## 4H-SiC (space group #186), vanadium atom occupying a Si lattice site complexed with C on the Si site, 4H polytype, charge +1, Cs symmetry, local vibrational mode: the 2nd highest of 6 found about its light atoms, mostly of atoms other than the defect's C, in a phonon gap
RPBE at r2SCAN's lattice results
remark: its lab check passed, but had no case like this; the defect has a further local mode, which wasn't calculated
ω_harm: 718 1/cm

## hydroxylated monoclinic HfO2(-111), with 2.3 terminal OH and 2.3 bridging OH per nm², reaction O-H* + Ni(iPr-amd)2 → O-Ni(iPr-amd)* + HiPr-amd (first ligand exchange; iPr-amd = N,N'-diisopropylacetamidinato), 1.31 nm² cell
HSE06-D3(BJ)//r2SCAN+rVV10 results
remark: not checked against measurements
E(separated products) − E(separated reactants): -1.31 eV
energy of the separated products relative to the separated reactants, at the best site found: -1.44 eV
reaction energy to the adsorbed product state, referenced to the separated reactants, before desorption: -1.88 eV
desorption energy of the gas-phase product: 0.57 eV

## aqueous conversion of [Sr(NH2OH)(OH)(H2O)6]⁺ (dodecahedral, singlet, ligand bound by 1 amine N, protonated at O on N) to [Sr(NH2O)(H2O)6]⁺ (capped octahedral, singlet, ligand bound by 1 O on N), balanced by liquid water; ligand, in any protonation state: hydroxylamine
ωB97M-V/SMD//B3LYP-D4 with no outer waters results
remark: not checked against measurements
ΔG°(25 °C): 22.7 kJ mol⁻¹

## non-crystalline InGaZnO₄, reaction Ga-O + CH3OH → Ga-OCH3 + H-O of one molecule with one Ga-O bond, at one 1.84 Å bond picked for a low transition state, with the attacked Ga bonded to 4 O, and the leaving O to 3 Ga at angles of 114° and 152° to the bond
PBE0-D3(BJ) on r2SCAN+rVV10 geometries results
remark: a learned potential made the glass
calculated HOMO–LUMO gap at Γ of the initial molecule-free cell: 3.34 eV
calculated zone-centre energy gap of the cell before the neighbouring molecule reacts: 3.47 eV

## zircon-type HfSiO₄, interstitial Ti diffusion, path: the lowest for long-range travel along one line, charge +4
DFT-PBEsol results
remark: depends on the cell's size; a rival form or path lies close; not checked against measurements
migration volume ΔV_m = ∂E_m/∂P: 0.5 Å³
∂E_m/∂ε_biax in the (001) plane, tensile strain positive: -66 meV/%
minimum strain derivative of the migration barrier over orientations, uniaxial stress along [100] (tensile strain positive): -97 meV/%
(∂E_m/∂ε)_max over orientations, uniaxial stress along [100], tension positive: 34 meV/%

## the reaction Ru(C6H6)(chd)* → Ru(C6H6)* + chd* on Al-terminated RuAl(100) precovered with 14.9 Al per nm², 1.61 nm² cell, chd: 1,3-cyclohexadiene
harmonic transition-state theory on RPBE//rev-vdW-DF2 results
remark: the barrier may be too high, as the path starts above the reactants' lowest state; the layer is metastable; no saddle, and the path may rise further; may be too fast, as any rise to the separated fragments isn't counted; the reactant is unbound in this method, so this means little
lg(k_fwd/s⁻¹) at 200 °C: -16.5
lg(k_fwd/s⁻¹) at 300 °C: -11.3
lg(k_fwd/s⁻¹) at 400 °C: -7.7

## amorphous indium-gallium oxide (2:1 In:Ga), O atom (bonded to 2 In and 1 Ga at 1.82 to 2.17 Å), defect-free, quenched sample 8
HSE06 on r2SCAN geometries results
remark: such values missed their lab check; a learned potential made the glass
¹⁷O quadrupolar coupling constant C_Q: 3.50 MHz

## monoclinic ZrO₂ (space group #14), Sr atom occupying a Zr lattice site complexed with a Cl atom occupying an O lattice site, charge +4, at a 3-fold site of O, C1 symmetry
RPBE at r2SCAN's lattice results
mean Cl–O distance (defect Cl to 2 O neighbours): 1.713 Å

## bixbyite In₂O₃ (space group #206), As atom occupying an O lattice site, net spin 1 μB at charge +2 and 0 μB at charge +1
HISS results
remark: it has rearranged away from the named sites; one charge is never the lowest (negative U); such values missed their lab check
FWHM at 0 K of the luminescence from electron capture by a centre of charge +2: 0.44 eV

## Rh monomer on monolayer MoTe₂
transition-state theory on r2SCAN+rVV10 results
remark: this method missed its lab check on barriers
single-path hopping rate in the most favorable direction at 25 °C: 0.0016 s⁻¹
single-path hopping rate in the most favorable direction at 100 °C: 2.3 s⁻¹
single-path hopping rate in the most favorable direction at 250 °C: 9200 s⁻¹
single-path hopping rate in the most favorable direction at 400 °C: 900000 s⁻¹

## amorphous indium-zinc oxide (5:1 In:Zn), Zn atom (bonded to 4 O; 3.69 Å from the defect) at an O vacancy (charge +2; the missing O was bonded to 4 In; nearest metals In at 2.4 Å, In at 2.4 Å, In at 2.5 Å, In at 2.6 Å and Zn at 3.7 Å)
DFT-r2SCAN results
remark: not checked against measurements; a learned potential made the glass; without the cell's charged background, about 0.2 eV higher per unit of positive charge; with the core hole its sign may differ
initial-state chemical shift of the Zn 1s binding energy from its mean in the defect-free film: 0.10 eV
initial-state chemical shift of the Zn 1s XPS binding energy from the same atom's defect-free value: 0.25 eV

## adatom of H on free-standing monolayer WSe2 (2H) under 2% biaxial compression
DFT-HSE06 results
remark: the same atoms are lower as another defect; not checked against measurements
binding energy of the free neutral atom to the sheet (positive if bound): 0.21 eV

## amorphous InGaZnO_x (In/Ga/Zn molar ratio 2/1/1), O atom (bonded to 4 In; 3.69 Å from the defect) at interstitial H (charge -1; as a hydroxyl; nearest metals Zn at 2.6 Å, In at 2.7 Å, In at 3.0 Å, In at 3.1 Å and In at 3.1 Å)
HSE06 on r2SCAN geometries results
remark: such values missed their lab check; a learned potential made the glass; metals trap two of the electrons, and in HSE06 such forms are almost never as stable as charge +1; includes a lasting rearrangement of the glass
¹⁷O quadrupolar coupling constant C_Q: -2.51 MHz

## gaseous BMe3(thf), name: trimethyl(tetrahydrofuran)boron
G0W0@ωB97X-D3(BJ)//ωB97X-D3(BJ) results
negative of the energy of occupied level 1 relative to vacuum, counted from the highest, degenerate levels grouped: 9.8 eV
negative of the energy of occupied level 2 relative to vacuum, counted from the highest, degenerate levels grouped: 10.0 eV
negative of the energy of occupied level 3 relative to vacuum, counted from the highest, degenerate levels grouped: 11.1 eV
negative of the energy of occupied level 4 relative to vacuum, counted from the highest, degenerate levels grouped: 12.1 eV
negative of the energy of occupied level 5 relative to vacuum, counted from the highest, degenerate levels grouped: 12.4 eV
negative of the energy of occupied level 6 relative to vacuum, counted from the highest, degenerate levels grouped: 12.7 eV

## bare Pt(111), ordered monolayer of the carboxylic acid C13H23F3O2 (R-COOH → RCOO* + ½ H2, R = 12,12,12-trifluorododecyl), 3.75 molecules per nm², 1 per cell
optB88-vdW on rev-vdW-DF2 geometries results
remark: not checked against measurements; noisy by about 0.05 eV
WF of the uncoated surface: 6.00 eV

## Al₂S₂Se monolayer, α-In₂Se₃ structure, sulfur-aluminum-sulfur-aluminum-selenium from the bottom, relaxed from a polar start, fourfold metal below and sixfold above
DFT-PBEsol results
remark: not checked against measurements
lattice parameter a: 3.618 Å
thickness measured from the bottom atomic plane to the top atomic plane: 5.92 Å
out-of-plane offset of the central anion from the metals' mean height, positive upward: 0.353 Å
out-of-plane dipole moment per unit area P_2D (positive upward): -17.37 pC/m
vacuum-to-vacuum electrostatic potential step (top minus bottom): -1.962 V

## reaction Ru(MeCp)2* + H* → Ru(MeCp)* + MeCpH* on Ru(0001) precovered with 10.1 H per nm², 1.59 nm² cell, MeCpH: 1-methylcyclopentadiene
harmonic transition-state theory on RPBE//rev-vdW-DF2 results
remark: the search may have missed a lower arrangement of the layer; the path may rise further; only an estimate, as no saddle converged; may be too fast, as any rise to the separated fragments isn't counted
lg(k_f/s⁻¹) at 200 °C, site-normalised, unit coverages: -2.2
lg(k_f/s⁻¹) at 300 °C, site-normalised, unit coverages: 0.4
lg(k_f/s⁻¹) at 400 °C, site-normalised, unit coverages: 2.2

## hexagonal (wurtzite) ZnO(0001), hydroxylated with 5.6 bridging OH per nm², reaction O-H* + SnCl4 → O-SnCl3* + HCl (first ligand exchange), 1.08 nm² cell
r2SCAN+rVV10 results
remark: the polar slab has an unscreened field
E_HOMO − E_vac of the slab before the reaction step: -4.21 eV
E_LUMO of the slab vs. vacuum (before the step): -2.68 eV

## reaction Co(iPr-amd)2* → Co(iPr-amd)* + iPr-amd* on Co/Si-terminated CoSi(100) precovered with 10.2 H per nm², 1.56 nm² cell, iPr-amd: N,N'-diisopropylacetamidinate
optB88-vdW//rev-vdW-DF2 results
remark: the same calculation in rev-vdW-DF2 missed its lab check on clean surfaces' barriers; close to its periodic image, so may depend on the cell's size; only an estimate, as no saddle converged
forward barrier E_a,fwd, referenced to the adsorbed reactant: 0.00 eV

## SiO₂/4H-SiC(112̄0) stack, O vacancy (charge 0; 3.9 Å into the amorphous SiO2 from the interface; nearest its centre are Si at 1.3 Å, Si at 1.4 Å and O at 2.2 Å) in a stack
PBEsol on HSE06 geometries results
remark: atoms' shifts narrowly missed their lab check; one small model of the interface
initial-state Si 2p BE with the defect minus that without it, for one atom 1.3 Å from the defect center: -0.06 eV
initial-state Si 2p BE with the defect minus that without it, for one atom 1.4 Å from the defect center: 0.04 eV
initial-state O 1s BE with the defect minus that without it, for one atom 2.2 Å from the defect center: 0.21 eV
initial-state O 1s BE with the defect minus that without it, for one atom 2.3 Å from the defect center: 0.06 eV
initial-state O 1s BE with the defect minus that without it, for one atom 2.4 Å from the defect center: -0.04 eV
initial-state O 1s BE with the defect minus that without it, for one atom 2.5 Å from the defect center: -0.02 eV

## tetragonal SrTiO₃ (space group #140), interstitial H complexed with a vacant O site, charge +1, on the O site with 2 Ti at 1.96 Å and 4 Sr at 2.67 to 2.85 Å, atom: Ti with 5 O at 1.85 to 1.97 Å and 1 H at 2.04 Å, 2.0 Å from the defect
r2SCAN ΔSCF results
remark: such values missed their lab check, which had only other elements; the H fills the vacancy
Ti 2p core-electron binding energy shift (ΔCEBE) relative to the pristine lattice: -0.19 eV
initial-state term of ΔE_B(Ti 2p) (defective minus perfect crystal): -0.21 eV
final-state relaxation contribution to the Ti 2p BE shift from the perfect-lattice value: 0.02 eV

## α-Ga2O3 (space group R-3c), Li on Ga's site
DFT-HSE06 results
remark: this charge state isn't settled
d_min(Li–O), q = +4: 1.83 Å
lithium displacement from the lattice site in the +4 charge state: 0.77 Å

## ferroelectric LiNbO3 (space group R3c), Ca on Nb's site, in the growth that favours it most, with chemical potentials relative to the elements of -6.09 eV for Ca and -7.72 eV for Nb
r2SCAN with HSE06 band edges results
remark: not checked against measurements
defect formation energy of the +1 charge state for E_F at the valence band edge: 3.94 eV
defect formation energy of the 0 charge state for E_F at the valence band edge: 5.88 eV
defect formation energy of the -1 charge state for E_F at the valence band edge: 7.45 eV
defect formation energy of the -3 charge state for E_F at the valence band edge: 10.27 eV
defect formation enthalpy with the Fermi energy at midgap: 2.72 eV

## a free-standing (110) film of 6 cation layers cut from rutile (P42/mnm) SnO2, 2×1 cell, bare, doped with 2 Ga for Sn and 1 O vacancy per 43 Å² cell, dopants in the outermost cation layer
LDA on r2SCAN+rVV10 geometries results
remark: the same calculation in r2SCAN+rVV10 missed its lab check
E_seg of Ga from mid-film, negative = favorable: -0.484 eV per Ga

## HfO₂ in the polar orthorhombic Pca2_1 structure with Al replacing 3.12% and Y replacing 3.12% of the cations, charge-balanced by vacancies on 1.56% of the O sites, stress-free, one quasi-random Hf30AlYO63 cell, uniform polarization reversal with the polar and spacer layers swapping roles
DFT-PBEsol results
remark: not checked against measurements
E_reversed − E_initial (dopants fixed in place): 21.0 meV per formula unit
half the switched polarization along c: 48.0 μC/cm²

## A-type La₂O₃, interstitial Au diffusion, path: the lowest for long-range travel within one plane, charge +1
DFT-r2SCAN results
remark: a rival form or path lies close; not checked against measurements
migration barrier at a hydrostatic volumetric strain of -1.5%: 0.361 eV
migration barrier at a hydrostatic volumetric strain of +1.5%: 0.486 eV
activation energy for migration under -2% biaxial strain in the (001) plane: 0.394 eV
activation energy for migration under +2% biaxial strain in the (001) plane: 0.466 eV
migration energy at -1% strain under uniaxial stress along [100], most favorable orientation: 0.510 eV
migration energy at +1% strain under uniaxial stress along [100], most favorable orientation: 0.473 eV

## calcium-doped ZnO, hexagonal BN-like polymorph with planarity enforced, 8.33% cation-site doping, clamped to the wurtzite phase's (0001) plane at +1% biaxial strain, one quasi-random Zn44Ca4O48 cell
r2SCAN+rVV10 results
average AIM (Bader) charge of Zn: 1.30 e
average AIM (Bader) charge of Ca: 1.51 e
average AIM (Bader) charge of O: -1.32 e

## (0001) surface of β-Si₃N₄ bearing 6.0 NH₂ and 6.0 NH per square nanometer, band of the symmetric C-H stretch of CH3 bonded to N (2 modes per cell) at the reacting site after the step N-Hf(NH2)(NMe2)2* + NH3 → N-Hf(NH2)2(NMe2)* + HNMe2 (earlier: Hf(NMe2)4 binds at N-H and loses NMe2 as HNMe2, then NH3 replaces the grafted group's NMe2 with NH2, releasing HNMe2), 1.5 nm² cell
DFT-PBEsol results
remark: not checked against measurements; another conformer than in r2SCAN+rVV10; the product may have lower forms
IR band intensity per simulation cell (electric field along the surface normal): 35 km/mol

## Mo₃Si (space group #223), Zn diffusion by exchange with a vacancy, on Mo's site, paired with a vacancy of Mo
PBEsol on r2SCAN geometries results
remark: the same calculation in r2SCAN missed its lab check; an upper bound
extrinsic diffusion activation energy (fixed vacancy concentration): 1.83 eV

## I41/amd TiO₂ (anatase) as a freestanding (101) slab 6 cation layers thick, 2×1 cell, bare, doped with 1 Ba for Ti and 1 O vacancy per 39 Å² cell, dopants in the second cation layer
LDA on r2SCAN+rVV10 geometries results
remark: the same calculation in r2SCAN+rVV10 missed its lab check
ΔE_seg(Ba) relative to the central layer, negative favors segregation: -0.519 eV per Ba

## zinc-blende GaP (space group #216), Hf atom occupying a Ga lattice site, net spin 0 μB at charge +1 and 1 μB at charge 0
DFT-HSE06 results
remark: such energies were too low in their lab check
photon energy of vertical emission on electron capture at charge +1, if radiative: 0.62 eV
Franck-Condon photoionization energy for electron release from charge 0: 0.80 eV
vertical emission energy for radiative capture of a hole by the defect in charge state 0: 1.46 eV
E_abs for hole photoemission to the valence band from q = +1 (vertical): 1.64 eV

## zircon-type ZrSiO₄, vacant O site complexed with a N atom occupying an O lattice site, charge 0, spin 1/2, about Cs symmetry, nucleus: O with 1 Si at 1.63 Å and 2 Zr at 2.16 to 2.24 Å, 3.54 Å from the atom with the most spin, mean of 2 alike
DD-PBE0 on HSE06 geometries results
remark: this charge is never the stable one
¹⁷O A_iso: -5.86 MHz
anisotropic ¹⁷O hyperfine coupling constant b (A∥ = a + 2b): -2.48 MHz
¹⁷O quadrupolar coupling constant C_Q: -2.54 MHz
local spin population from Voronoi analysis: 0.029 electrons